{"formula": "clean (111) facet of Cu", "case": "bis(ethylcyclopentadienyl)ruthenium adsorbed on a full inhibitor layer of pyrrole (bound by pyrrole → C4H4N* + ½ H2; 4.0 per nm²), less one molecule per cell,, surface cell area 1.48 nm²", "xc": "transition-state theory on optB88-vdW//r2SCAN+rVV10", "remark": "not checked against measurements; with estimated vibrations", "Arrhenius activation energy of molecular desorption (250 °C) [eV]": 1.14, "log10 of the rate constant of molecular desorption in s⁻¹ (150 °C)": 4.7, "log10 of the rate constant of molecular desorption in s⁻¹ (250 °C)": 7.3, "log10 of the rate constant of molecular desorption in s⁻¹ (350 °C)": 9.0}
{"formula": "clean (110) facet of W", "case": "tetrakis(ethylmethylamido)hafnium adsorbed on a full inhibitor layer of (dimethylamino)trimethylsilane (bound by SiMe3(NMe2) → SiC5H14N* + ½ H2; 2.0 per nm²), less one molecule per cell,, surface cell area 1.48 nm²", "xc": "transition-state theory on optB88-vdW//r2SCAN+rVV10", "remark": "not checked against measurements; with estimated vibrations", "Arrhenius activation energy of molecular desorption (250 °C) [eV]": 1.98, "log10 of the rate constant of molecular desorption in s⁻¹ (150 °C)": 0.5, "log10 of the rate constant of molecular desorption in s⁻¹ (250 °C)": 5.0, "log10 of the rate constant of molecular desorption in s⁻¹ (350 °C)": 8.1}
{"formula": "methylated amorphous SiO₂ as a model for SiOCH, with 2.8 Si–CH₃ nm⁻² and 1.4 OH nm⁻²", "case": "bis(ethylcyclopentadienyl)ruthenium adsorbed on a full inhibitor layer of butyltrihydroxysilane (bound by Si(nBu)(OH)3 → SiC4H11O3* + H*; 2.8 per nm²), less one molecule per cell,, surface cell area 1.45 nm²", "xc": "transition-state theory on optB88-vdW//r2SCAN+rVV10", "remark": "not checked against measurements; one patch of a glass that a learned potential made; the slab may have a lower form; with estimated vibrations", "Arrhenius activation energy of molecular desorption (250 °C) [eV]": 1.08, "log10 of the rate constant of molecular desorption in s⁻¹ (150 °C)": 5.4, "log10 of the rate constant of molecular desorption in s⁻¹ (250 °C)": 7.9, "log10 of the rate constant of molecular desorption in s⁻¹ (350 °C)": 9.5}
{"formula": "amorphous HfO₂ with 6.7 OH/nm²", "case": "MoO2Cl2 adsorbed on a full inhibitor layer of butanethiol (bound by BuSH + OH* → C4H9S* + H2O; 3.3 per nm²), less one molecule per cell,, surface cell area 1.19 nm²", "xc": "transition-state theory on r2SCAN+rVV10", "remark": "not checked against measurements; one patch of a glass that a learned potential made; with estimated vibrations", "Arrhenius activation energy of molecular desorption (400 °C) [eV]": 1.18, "log10 of the prefactor of molecular desorption in s⁻¹ (400 °C)": 18.2, "log10 of the rate constant of molecular desorption in s⁻¹ (250 °C)": 6.8, "log10 of the rate constant of molecular desorption in s⁻¹ (400 °C)": 9.4, "log10 of the rate constant of molecular desorption in s⁻¹ (550 °C)": 11.0}